{"formula": "MoAl5", "sg": "#167", "case": "zinc-for-molybdenum substitution (Zn_Mo), 1 in 8", "xc": "MS-PBEl", "remark": "doubtful: it includes the strain energy of another functional's geometry", "substitution energy [eV]": 2.7}